crystal, symmetry, method, remark, result
K₂Mg₃P₄Si, #21, PET-OMat-S (machine-learned potential), -, lowest q = 0 optical phonon frequency ν_opt (minus sign if imaginary) 53.73 1/cm; average κ_L at 300 K 1.657 W m⁻¹ K⁻¹; directionally averaged lattice thermal conductivity at 300 K without isotope scattering 1.676 W m⁻¹ K⁻¹
InZn4Al2, C2/m, PET-OMAD-S (machine-learned potential), doubtful, lowest q = 0 optical phonon frequency ν_opt (minus sign if imaginary) 51.40 1/cm